{"formula": "amorphous SiO2 bearing 1.4 free OH groups per nm²", "case": "ligand transfer O* + GeF4 → O-GeF3* + F*, which hands F to a top Si atom (originally bonded to 4 O), cell area 1.45 nm²", "xc": "ωB97M-V//r²SCAN+rVV10", "remark": "not checked against measurements; one patch of a glass that a learned potential made; the site is in a strained three-membered ring; the surface is metastable, as it has a lower form", "E_ads of the reactant prior to reaction (more negative = stronger binding) [eV]": -0.62, "reaction energy from the separated reactants to the product [eV]": -2.06}